DFT results

TASK run on H_i point defect near the interface of a-HfO2 on a-Al2O3, 0.8 Å into the amorphous Al2O3 from interface 2, bonded to 1 O at charge +1, bonded to 2 Hf at charge -1 (remark: one site in one model; a metastable level in HSE06; the H stays a proton, with its electrons on the stack's own atoms; not converged with the cell's size; a charge may be bound only by the small cell; the same calculation in HSE06 missed its lab check) finished: Fermi level above the amorphous HfO2 VBM at which charge states 0 and -1 have equal formation energy = 1.12 eV